Computed values

We ran r²SCAN on Sc4Ir3Sn [P4/mmm] and found that its calculated density is 10.15 g/cm^3, its formation energy ΔE_cp relative to the most competing phases is 98 meV/atom, its E_coh per atom is 6.01 eV per atom and its D(E_F) is 0.41 per eV per atom.

We ran r2SCAN+rVV10 on Na5TaWSe8 [P-4] and found that its calculated density is 4.53 g/cm^3, its formation energy ΔE_cp relative to the most competing phases is 49 meV/atom and its E_coh per atom is 3.89 eV per atom.

When Cu1 Na2 Sb1 [P6₃/mmc] is calculated with rev-vdW-DF2, the calculated density is 4.12 g/cm^3, the formation energy ΔE_cp relative to the most competing phases is 57 meV/atom and the D(E_F) is 0.02 per eV per atom.

When Mn4Al4Ge [P4/nmm] is calculated with r²SCAN, the calculated density is 5.14 g/cm^3, the formation energy ΔE_cp relative to the most competing phases is 7 meV/atom, the E_coh per atom is 3.74 eV per atom and the D(E_F) is 0.28 per eV per atom.

We ran SCAN on Li1 O6 Rh3 [C2/m] and found that its calculated density is 6.04 g/cm^3 and its D(E_F) is 0.52 per eV per atom.

When Ag4 Au1 Ga3 O32 S8 [P-1] is calculated with r²SCAN, the calculated density is 4.36 g/cm^3 and the E_coh per atom is 4.18 eV per atom.

We ran r²SCAN on Re5 Sc3 W1 [Imma] and found that its calculated density is 13.29 g/cm^3, its formation energy ΔE_cp relative to the most competing phases is 17 meV/atom, its E_coh per atom is 6.73 eV per atom and its D(E_F) is 0.46 per eV per atom.

When Ca1 Mg1 Mn1 O4 [Pmc2₁] is calculated with r2SCAN+U, the calculated density is 4.26 g/cm^3.